SmCuSb₂(100) surface (P4/nmm, no. 129), 4.3 Å thick
functional: PBEsol
magnetic moment: 1.45 μB/atom

Fe, film with its surfaces parallel to the (0001) planes, thickness ≈ 8 Å, In substituted for the outermost Fe
functional: PBEsol
remark: doubtful
magnetic moment: 0.45 μB/atom

Sc₆RuCo(100) surface (I4/mmm, no. 139), 8.9 Å thick
functional: HSE06
magnetic moment: 0.35 μB/atom

L12 Fe3Ni (Pm-3m), (111) surface, 4.0 Å film
functional: PBEsol
magnetic moment: 2.23 μB/atom

Mn₂CoZn (P4mm, no. 99)
functional: r2SCAN
magnetic moment: 1.62 μB/atom

MnFe₆Ga (P6̄m2, no. 187)
functional: WC
remark: doubtful
magnetic moment: 0.70 μB/atom

CaMn2Bi2 (P21/m), (010) surface, 6.1 Å film
functional: LDA
remark: not the ground state
magnetic moment: 1.40 μB/atom

TlCuBiCl6 (C2), (100) surface, 10.4 Å film
functional: PBEsol
magnetic moment: 0.11 μB/atom

Y₂FeCo₃(101̄0) surface (P6₃/mmc, no. 194), 4.4 Å thick
functional: PBEsol
magnetic moment: 1.00 μB/atom

Mn₃Ga₄(101̄1) surface (R3̄m, no. 166), 3.5 Å thick
functional: HISS
magnetic moment: 1.66 μB/atom

FrVTe₂ (C2/c, no. 15)
functional: r2SCAN+D3(BJ)
magnetic moment: 0.50 μB/atom

RhCo₃Pt (R3m, no. 160)
functional: PBEsol
magnetic moment: 1.18 μB/atom